Computed values

crystal	space group	case	theory	remark	isotropic ³¹P hyperfine coupling a [MHz]	axial ³¹P hyperfine coupling b (A∥ = a + 2b) [MHz]
zinc-blende GaP	#216	antisite gallium on the phosphorus sublattice (Ga_P), charge 0, spin 1, about C3v symmetry, nucleus: P with 4 Ga at 2.33 to 2.36 Å, 4.0 Å from the atom with the most spin, mean of 3 alike	DD-PBE0 on HSE06 geometries	the ground state is unsure; the isotropic part lacks core polarization	6.37	4.62